Simulation summary

## CaYSn2 [Pmc21]
r2SCAN meta-GGA results
interband ε2 (0.5 eV): 17
interband ε2 (0.75 eV): 18
interband ε2 (1 eV): 20
interband ε2 (1.25 eV): 12
interband ε2 (1.5 eV): 10
interband ε2 (2 eV): 15

## monoclinic C$_{6}$H$_{8}$N$_{2}$O$_{4}$ [No. 14]
r2SCAN+rVV10 results
hole mass (at 21° from a): 3.7 m_e
hole mass (at 11° from [101]): 4.0 m_e
hole mass (along b): 19 m_e

## tetragonal BaCa$_{2}$SbP [No. 99]
r2SCAN+rVV10 results
electron effective mass: 0.53 m_e

## Cs2AgZn(SCN)5 [Pmn21]
r2SCAN meta-GGA results
mean Bader basin volume (Cs): 39.6 Å³
mean Bader basin volume (Ag): 22.1 Å³
mean Bader basin volume (Zn): 11.0 Å³
mean Bader basin volume (C): 11.5 Å³
mean Bader basin volume (N): 20.4 Å³
mean Bader basin volume (S): 30.8 Å³

## orthorhombic Pd$_{2}$Ag$_{2}$Au$_{7}$ [No. 71]
r2SCAN meta-GGA results
mean interband ε2 from 800 to 2500 nm: 32

## triclinic NaPuGe$_{2}$Br$_{8}$ [No. 2]
r2SCAN+U results
volume: 33 Å³/atom

## monoclinic WNi$_{5}$Rh$_{6}$ [No. 12]
r2SCAN meta-GGA results
volume: 13 Å³/atom

## åkermanite-type Ba$_{2}$MnGe$_{2}$O$_{7}$
r2SCAN+U results
shear modulus: 31.6 GPa
Young's modulus: 83.6 GPa
Poisson ratio: 0.32
density: 4.85 g/cm³
hydrostatic bulk modulus: 78.1 GPa
universal anisotropy index: 0.05

## monoclinic Ca$_{6}$ZnIn$_{3}$ [No. 11]
r2SCAN meta-GGA results
volume: 29 Å³/atom

## orthorhombic Sr$_{2}$VN$_{3}$ [No. 63]
r2SCAN meta-GGA results
distance to the next valence band: 0.00 eV

## Sc4O4Se3 [Amm2]
r2SCAN meta-GGA results
mean Bader basin volume (Sc): 9.4 Å³
mean Bader basin volume (O): 12.8 Å³
mean Bader basin volume (Se): 26.4 Å³

## La3Ni2Ga2 [Pbcm]
r2SCAN meta-GGA results
formation energy: -0.5 eV/atom

## tetragonal Sn$_{4}$SbTe$_{5}$ [No. 87]
r2SCAN+rVV10 results
states at the Fermi level: 0.47 per eV per atom

## cubic Y$_{4}$PdIn [No. 216]
r2SCAN meta-GGA results
log moment slope with log volume: 4.92
hydrostatic bulk modulus: 61.0 GPa

## cubic ordered Ta$_{0.5}$Nb$_{0.5}$Mo [No. 216]
r2SCAN meta-GGA results
calculated band gap: 0.0 eV

## orthorhombic AgAu$_{2}$Sn$_{2}$ [No. 71]
r2SCAN meta-GGA results
states at Fermi level with spin-orbit coupling: 0.38 per eV per atom

## monoclinic MnAsSe [No. 14]
r2SCAN meta-GGA results
site moments (Mn): 3.99 μB
site moments (As): -0.14 μB

## orthorhombic Sr$_{3}$GaAlSn$_{2}$ [No. 44]
r2SCAN meta-GGA results
formation energy: -0.7 eV/atom

## cubic Y$_{6}$In$_{2}$ON [No. 225]
r2SCAN meta-GGA results
remark: metallic, and in good metals electrons carry most of the heat
bulk over shear modulus: 1.42
longitudinal sound speed: 5.37 km/s
transverse sound speed: 3.23 km/s
mean sound speed: 3.58 km/s
Debye temperature: 380 K
minimum lattice thermal conductivity: 0.84 W/(m K)

## tetragonal ordered Ba$_{2.5}$Sr$_{0.5}$Zn$_{2}$ [No. 123]
r2SCAN meta-GGA results
reflectance (450 nm): 63 %
reflectance (550 nm): 58 %
reflectance (633 nm): 59 %
reflectance (650 nm): 59 %

## rhombohedral Li$_{3}$TaSeS$_{3}$ [No. 160]
r2SCAN + spin-orbit coupling results
valence spin splitting: 0.00 meV
conduction spin splitting: 0.00 meV
conduction spin splitting coefficient α: 0.06 eV Å

## tetragonal BaCu$_{5}$In [No. 119]
r2SCAN meta-GGA results
elastic constant (C11): 130 GPa
elastic constant (C12): 52.5 GPa
elastic constant (C13): 44.2 GPa
elastic constant (C33): 126 GPa
elastic constant (C44): 11.1 GPa
elastic constant (C66): 12.0 GPa

## RuPdGa2 [P4/mmm]
r2SCAN meta-GGA results
mean Bader charge (Ru): -0.57 e
mean Bader charge (Pd): -0.59 e
mean Bader charge (Ga): 0.58 e

## rhombohedral Na$_{2}$TlSnBr$_{6}$ [No. 146]
r2SCAN+rVV10 results
formation energy: -1.2 eV/atom